HSE run on K3CuW2O8 (space group P-1) finished: calculated E_gap = 4.0 eV
r²SCAN run on NbOCl3·H2O (space group P21/m) finished: average volume per atom = 19 A^3/atom
r²SCAN run on Rh2FeSc (space group Fm-3m) finished: magnetic moment per atom = 1.1 μB/atom
r2SCAN+rVV10 run on beryllium metaphosphate (BeP2O6) (space group C2/m) finished: formation energy per atom = -2.5 eV atom⁻¹